Simulation summary

Crystal  System  Method  Remark  Result
unsupported (011) nanosheet comprising 8 cationic layers of orthorhombic Pca21-Hf₀.₅Zr₀.₅O₂  P ∥ c, alternating Hf/Zr planes, 3 H₂O(ads) per face and 1 H⁺ moved (P+ face → P− face) per 37 Å²  r²SCAN+rVV10  not checked against measurements  polar displacement in the film's middle as a share of the bulk's (along the bulk's direction) 106 %; polar displacement of the cations relative to the anions in the film's middle (in-plane magnitude) 0.210 Å; polar displacement of the cations relative to the anions in the film's middle (toward the positive face) 0.223 Å
unsupported (010) nanosheet comprising 6 cationic layers of orthorhombic Pca21-HfO₂  polar axis along c, each face with 1 extra O in peroxide form per 26 Å² surface cell  r²SCAN+rVV10  not checked against measurements  polar displacement in the film's middle as a share of the bulk's (along the bulk's direction) 89 %; polar displacement of the cations relative to the anions in the film's middle (in-plane magnitude) 0.261 Å; polar displacement of the cations relative to the anions in the film's middle (out-of-plane magnitude) 0.000 Å